- amorphous In-Ga-Zn oxide (In:Ga:Zn = 2:1:1), Ga atom (bonded to 4 O; 3.23 Å from the defect) at interstitial H (charge +1; as a hydroxyl; nearest metals Zn at 2.5 Å, In at 2.5 Å, Ga at 2.7 Å, In at 2.7 Å and In at 2.9 Å): r²SCAN (remark: such values missed their lab check; a learned potential made the glass; includes a lasting rearrangement of the glass) ⁷¹Ga NMR quadrupolar coupling parameter C_Q 18.9 MHz, EFG tensor asymmetry 0.73
- amorphous Ga-Zn oxide (Ga:Zn = 1:5), Ga atom (bonded to 4 O at 1.80 to 1.89 Å) (the lower in coupling of 2 such), defect-free, quenched sample 3: r²SCAN (remark: such values missed their lab check; a learned potential made the glass) ⁷¹Ga NMR quadrupolar coupling parameter C_Q -14.6 MHz, EFG tensor asymmetry 0.60
- amorphous InGaZnO<sub>4</sub> (a-InGaZnO<sub>4</sub>), Ga atom (bonded to 5 O; to 4 O without the defect; 3.21 Å from the defect) at an O vacancy with one H 2.6 Å away (charge -1; as H on metal; the missing O was bonded to 1 In, 1 Ga and 1 Zn; the metals nearest to the vacant site are In at 1.5 Å, Ga at 1.6 Å, Ga at 2.6 Å, Ga at 3.5 Å and Ga at 3.6 Å): r²SCAN (remark: such values missed their lab check; a learned potential made the glass; the structure isn't a minimum in HSE06; metals trap two of the electrons, and in HSE06 such forms are almost never as stable as charge +1) ⁷¹Ga NMR quadrupolar coupling parameter C_Q 12.7 MHz, EFG tensor asymmetry 0.42
- amorphous In-Ga-Zn-O (In:Ga:Zn = 2:3:1), Ga atom (with a share of the trapped electrons; neighbours O at 1.86, 1.90 and 1.91 Å; nearest metal In at 2.61 Å; 1.95 Å from the defect) at an O vacancy with one H 4.2 Å away (charge -1; as H on metal; the missing O was bonded to 2 In and 2 Ga; the metals nearest to the vacant site are In at 1.6 Å, Zn at 1.8 Å, Ga at 1.9 Å, Ga at 3.1 Å and Ga at 3.6 Å): LAK on r2SCAN geometries (remark: such values missed their lab check; a learned potential made the glass; it may ionize in a larger cell; metals trap two of the electrons, and in HSE06 such forms are almost never as stable as charge +1) ⁷¹Ga NMR quadrupolar coupling parameter C_Q -13.3 MHz, EFG tensor asymmetry 0.68
- amorphous gallium-zinc oxide (1:1 Ga:Zn), Ga atom (neighbours O at 1.82, 1.90, 1.98 and 2.25 Å; H at 1.67 Å; nearest metal Zn at 2.87 Å; 1.67 Å from the defect) at an O vacancy holding two H (charge 0; as two H on metals; the missing O was bonded to 2 Ga and 1 Zn; nearest metals Ga at 1.8 Å, Zn at 2.0 Å, Zn at 3.0 Å, Zn at 3.1 Å and Ga at 3.2 Å): HSE06 on r2SCAN geometries (remark: such values missed their lab check; a learned potential made the glass; includes a lasting rearrangement of the glass) ⁷¹Ga NMR quadrupolar coupling parameter C_Q -16.7 MHz, EFG tensor asymmetry 0.56
- amorphous In-Ga-Zn-O (In:Ga:Zn = 3:2:1), Ga atom (bonded to 4 O; 3.23 Å from the defect) at interstitial H (charge -1; as H on metal; nearest metals Ga at 1.6 Å, Zn at 1.8 Å, Ga at 2.9 Å, Ga at 3.2 Å and In at 3.4 Å): HSE06 on r2SCAN geometries (remark: such values missed their lab check; a learned potential made the glass; usually not the lowest form at this charge) ⁷¹Ga NMR quadrupolar coupling parameter C_Q -22.3 MHz
- amorphous indium-gallium oxide (1:5 In:Ga), Ga atom (bonded to 4 O; 2.98 Å from the defect) at interstitial H (charge -1; as a hydroxyl; nearest metals Ga at 2.4 Å, Ga at 2.5 Å, In at 2.6 Å, Ga at 3.0 Å and Ga at 3.1 Å): LAK on r2SCAN geometries (remark: such values missed their lab check; a learned potential made the glass; metals trap two of the electrons, and in HSE06 such forms are almost never as stable as charge +1) ⁷¹Ga NMR quadrupolar coupling parameter C_Q -12.5 MHz
- amorphous In-Ga oxide (In:Ga = 2:1), Ga atom (neighbours O at 1.86, 1.91, 1.91 and 2.00 Å; H at 1.77 Å; nearest metal In at 3.01 Å; 1.77 Å from the defect) at an O vacancy holding two H (charge 0; as two H on metals; the missing O was bonded to 1 In and 2 Ga; nearest metals Ga at 2.0 Å, Ga at 2.1 Å, In at 2.4 Å, In at 2.9 Å and Ga at 3.6 Å): r²SCAN (remark: such values missed their lab check; a learned potential made the glass; the sign means little, as η is near 1) ⁷¹Ga NMR quadrupolar coupling parameter C_Q 6.9 MHz, EFG tensor asymmetry 0.94
- amorphous gallium-zinc oxide (5:1 Ga:Zn), Ga atom (bonded to 5 O at 1.84 to 2.00 Å), defect-free, quenched sample 8: HSE06 on r2SCAN geometries (remark: such values missed their lab check; a learned potential made the glass; the sign means little, as η is near 1) ⁷¹Ga NMR quadrupolar coupling parameter C_Q -9.7 MHz
- amorphous indium-gallium oxide (1:2 In:Ga), Ga atom (bonded to 5 O; to 4 O without the defect; 2.44 Å from the defect) at an O vacancy holding two H (charge +2; as one H on metal and a hydroxyl; the missing O was bonded to 1 In and 2 Ga; nearest metals Ga at 1.9 Å, In at 2.2 Å, Ga at 2.5 Å, Ga at 2.8 Å and Ga at 3.6 Å): r²SCAN (remark: such values missed their lab check; a learned potential made the glass) ⁷¹Ga NMR quadrupolar coupling parameter C_Q -16.5 MHz, EFG tensor asymmetry 0.60
- amorphous Ga2O3, Ga atom (bonded to 4 O at 1.82 to 1.94 Å), defect-free, quenched sample 7: HSE06 on r2SCAN geometries (remark: such values missed their lab check; a learned potential made the glass) ⁷¹Ga NMR quadrupolar coupling parameter C_Q 16.0 MHz
- amorphous In-Ga-Zn-O (In:Ga:Zn = 1:4:1), Ga atom (bonded to 4 O; 3.48 Å from the defect) at an O vacancy holding one H (charge +1; as H on metal; the missing O was bonded to 3 Ga; nearest metals Ga at 1.7 Å, Ga at 1.9 Å, Ga at 2.4 Å, Ga at 3.6 Å and Ga at 3.8 Å): HSE06 on r2SCAN geometries (remark: such values missed their lab check; a learned potential made the glass) ⁷¹Ga NMR quadrupolar coupling parameter C_Q -17.2 MHz
- amorphous In-Ga-Zn oxide (In:Ga:Zn = 3:1:2), Ga atom (bonded to 4 O; 2.53 Å from the defect) at an O vacancy with one H 4.4 Å away (charge -1; as H on metal; the missing O was bonded to 3 In; the metals nearest to the vacant site are In at 1.5 Å, In at 2.2 Å, Ga at 2.5 Å, In at 2.7 Å and In at 3.5 Å): LAK on r2SCAN geometries (remark: such values missed their lab check; a learned potential made the glass; it may ionize in a larger cell; metals trap two of the electrons, and in HSE06 such forms are almost never as stable as charge +1; includes a lasting rearrangement of the glass) ⁷¹Ga NMR quadrupolar coupling parameter C_Q 28.2 MHz
- amorphous In-Ga-Zn-O (In:Ga:Zn = 4:1:1), Ga atom (bonded to 4 O at 1.82 to 1.87 Å) (the 3rd highest in coupling of 3 such), defect-free, quenched sample 5: HSE06 on r2SCAN geometries (remark: such values missed their lab check; a learned potential made the glass) ⁷¹Ga NMR quadrupolar coupling parameter C_Q -15.6 MHz
- amorphous gallium-zinc oxide (2:1 Ga:Zn), Ga atom (bonded to 4 O; 3.57 Å from the defect) at an O vacancy holding two H (charge +2; as one H on metal and a hydroxyl; the missing O was bonded to 2 Ga and 2 Zn; nearest metals Ga at 1.7 Å, Ga at 2.3 Å, Zn at 2.4 Å, Zn at 2.5 Å and Ga at 3.5 Å): HSE06 on r2SCAN geometries (remark: such values missed their lab check; a learned potential made the glass) ⁷¹Ga NMR quadrupolar coupling parameter C_Q -19.9 MHz
- amorphous In-Ga-Zn-O (In:Ga:Zn = 1:2:1), Ga atom (bonded to 4 O; 3.57 Å from the defect) at an O vacancy (charge +2; the missing O was bonded to 1 In and 2 Ga; nearest metals Ga at 2.1 Å, Ga at 2.3 Å, In at 3.2 Å, In at 3.4 Å and Ga at 3.5 Å): LAK on r2SCAN geometries (remark: such values missed their lab check; a learned potential made the glass; the structure isn't a minimum in HSE06; includes a lasting rearrangement of the glass) ⁷¹Ga NMR quadrupolar coupling parameter C_Q -9.4 MHz
- amorphous indium-gallium oxide (1:1 In:Ga), Ga atom (bonded to 5 O; 3.71 Å from the defect) at an O vacancy (charge +2; the missing O was bonded to 1 In and 2 Ga; nearest metals Ga at 1.9 Å, Ga at 2.1 Å, In at 2.4 Å, In at 3.4 Å and In at 3.6 Å): r²SCAN (remark: such values missed their lab check; a learned potential made the glass) ⁷¹Ga NMR quadrupolar coupling parameter C_Q -16.3 MHz, EFG tensor asymmetry 0.53
- amorphous Ga-Zn oxide (Ga:Zn = 1:2), Ga atom (bonded to 4 O; 3.90 Å from the defect) at interstitial H (charge -1; as a hydroxyl; nearest metals Zn at 2.3 Å, Zn at 2.4 Å, Zn at 2.6 Å, Zn at 2.7 Å and Ga at 3.0 Å): LAK on r2SCAN geometries (remark: such values missed their lab check; a learned potential made the glass; metals trap two of the electrons, and in HSE06 such forms are almost never as stable as charge +1; includes a lasting rearrangement of the glass) ⁷¹Ga NMR quadrupolar coupling parameter C_Q -17.5 MHz
- amorphous In-Ga-Zn-O (In:Ga:Zn = 5:1:6), Ga atom (bonded to 4 O; 3.83 Å from the defect) at an O vacancy holding one H (charge +1; as H on metal; the missing O was bonded to 2 In and 2 Zn; nearest metals Zn at 2.0 Å, In at 2.1 Å, In at 2.1 Å, Ga at 3.7 Å and Ga at 3.7 Å): HSE06 on r2SCAN geometries (remark: such values missed their lab check; a learned potential made the glass; includes a lasting rearrangement of the glass) ⁷¹Ga NMR quadrupolar coupling parameter C_Q 12.5 MHz
- amorphous In-Ga-Zn-O (In:Ga:Zn = 2:1:2), Ga atom (bonded to 4 O; 3.88 Å from the defect) at interstitial H (charge +1; as a hydroxyl; nearest metals Zn at 2.5 Å, In at 2.7 Å, Zn at 2.7 Å, In at 2.8 Å and In at 3.5 Å): HSE06 on r2SCAN geometries (remark: such values missed their lab check; a learned potential made the glass; includes a lasting rearrangement of the glass) ⁷¹Ga NMR quadrupolar coupling parameter C_Q -12.5 MHz
- amorphous In-Ga-Zn-O (In:Ga:Zn = 1:3:6), Ga atom (bonded to 4 O; 3.58 Å from the defect) at interstitial H (charge +1; as a hydroxyl; nearest metals Zn at 2.4 Å, Zn at 2.4 Å, Zn at 2.6 Å, Ga at 2.8 Å and Zn at 2.8 Å): r²SCAN (remark: such values missed their lab check; a learned potential made the glass; includes a lasting rearrangement of the glass) ⁷¹Ga NMR quadrupolar coupling parameter C_Q 27.4 MHz, EFG tensor asymmetry 0.23
- amorphous indium-gallium oxide (3:1 In:Ga), Ga atom (bonded to 5 O at 1.86 to 2.00 Å), defect-free, quenched sample 7: HSE06 on r2SCAN geometries (remark: such values missed their lab check; a learned potential made the glass) ⁷¹Ga NMR quadrupolar coupling parameter C_Q 20.2 MHz
- amorphous In-Ga-Zn-O (In:Ga:Zn = 1:1:4), Ga atom (bonded to 4 O; 3.89 Å from the defect) at interstitial H (charge +1; as a hydroxyl; nearest metals Zn at 2.4 Å, Zn at 2.5 Å, Zn at 2.5 Å, Zn at 2.7 Å and In at 3.2 Å): r²SCAN (remark: such values missed their lab check; a learned potential made the glass) ⁷¹Ga NMR quadrupolar coupling parameter C_Q 2.7 MHz, EFG tensor asymmetry 0.52